Simulation summary

At the optB86b-vdW on r2SCAN geometries level, Hf on Mo's site in Mo [Im-3m] (remark: not checked against measurements) shows a solution energy (against bulk Hf) of -0.43 eV.
According to rev-vdW-DF2, CH3CH(CH3)OH on Si-terminated C54-TiSi2(111) has a zero-point energy change on adsorption of 0.03 eV, a net Bader charge on the adsorbate of -0.05 e, a work function change on adsorption (one adsorbate per 1.36 nm²) of -0.60 eV and a highest harmonic wavenumber of the adsorbate of 3389 cm-1.
According to HSE, N_O in low-density a-InGaZnO4 (5.53 g/cm³) (at an O site originally bonded to Ga at 1.90 Å, In at 2.25 Å, In at 2.25 Å, In at 2.32 Å) (remark: a learned potential made the glass; not checked against measurements, and a related check on crystals missed; a single hole may be bound too weakly; one site in one model) has a transition level below conduction band (+1/0) of 0.65 eV, a transition level below conduction band (0/-1) of 0.89 eV, a transition level above valence band (+1/0) of 1.88 eV and a transition level above valence band (0/-1) of 1.65 eV.
According to r2SCAN+rVV10, tetraisopropoxohafnium adsorbed on amorphous SiO2 with 4.1×10¹⁴ OH/cm² (1.45 nm² cell) (remark: one patch of a glass that a learned potential made; the slab has a lower form) has a change in the cell's dipole moment on adsorption (positive if its positive end points outward) of 0.70 e Å, a zero-point correction to the adsorption energy of 0.03 eV and a harmonic entropy of adsorption (250 °C, 1 bar) of -257 J/(mol K).
At the r2SCAN on HSE06 geometries level, Cu at the Al position in sapphire (aluminium oxide) (charge 0, spin 1, about C3 symmetry, nucleus: O with 3 Al at 1.84 to 1.95 Å and 1 Cu at 1.93 Å, 1.93 Å from the atom with the most spin, mean of 3 alike) (remark: in a test radical the isotropic part was over 25% off the all-electron value) shows an isotropic ¹⁷O hyperfine coupling a of -28.9 MHz and an axial ¹⁷O hyperfine coupling b (A∥ = a + 2b) of -13.3 MHz.
At the ωB97M(2)//PBE0-D3(BJ) level, the gas-phase reaction SiMe2(OMe)2 + HF → SiMe2F(OMe) + MeOH (remark: not checked against measurements; the barrier from the reactants' complex may be much higher) shows an activation enthalpy at 298 K (one step, from separated reactants) of 56.3 kJ/mol.
At the optB88-vdW//rev-vdW-DF2 level, O adatom on the Si-terminated (110) surface of Mo5Si3 (remark: the same calculation in rev-vdW-DF2 missed its lab check) shows a formation energy (against H2O(g) and H2(g)) of -1.28 eV.
At the ωB97M-V//ωB97X-D3(BJ) level, dissociative ionization of gaseous CoO(OH) into Co(OH) + O⁺ + 2 e⁻ by electron impact (remark: not checked against measurements; spin-contaminated) shows a thermochemical threshold energy at 0 K of 17.90 eV.
According to rev-vdW-DF2, the band of the antisymmetric Ge-H stretch of GeH3 bonded to Si (2 modes per cell) at the reacting site after the step GeH4(g) → GeH3* + H* (at the two atoms of one dimer (bare Si and bare Si)) on clean, 2×1-reconstructed (001) face of silicon (2.4 nm² cell) (remark: the product may have lower forms) has a harmonic wavenumber (intensity-weighted mean) of 2058 cm-1.
According to LDA, polar orthorhombic (Pca21) Hf0.5Zr0.5O2 ((111) film at +3% biaxial strain, one quasi-random Hf16Zr16O64 cell, uniform polarization reversal with the polar and spacer layers swapping roles) (remark: not checked against measurements; another path to the same state is lower) has a switching barrier of 92.4 meV per formula unit.
According to LDA, tetragonal ZrO2 (P42/nmc) with Si on 6.25% of cation sites in a layer-by-layer filling of adjacent cation planes normal to the polar phase's c axis (stress-free, Zr30Si2O64 cell) (remark: not checked against measurements) has a shortest edge of the pseudocubic cell of 5.008 Å, a middle edge of the pseudocubic cell of 5.051 Å and a longest edge of the pseudocubic cell of 5.063 Å.
At the r2SCAN on r2SCAN+rVV10 geometries level, the reaction Si-O + HF → Si-F + H-O of one molecule with one Si-O bond in methyl-terminated OSG (SiCOH) with Me/Si = 1.0 (Si22C22O33H66 cell) (at one 1.63 Å bond picked for a low transition state, with the attacked Si bonded to 3 O and 1 C, and the leaving O to 2 Si at an angle of 132° to the bond) (remark: barely checked against measurements; the glass is a bond-switching model; probably about 0.2 eV too low, to judge by coupled cluster on molecules; the highest of 2 saddles; a higher saddle may lie on the way) shows a transition-state energy (relative to the free gas and the empty glass) of 0.68 eV and an activation barrier (from the molecule's lowest state beside the bond) of 1.12 eV.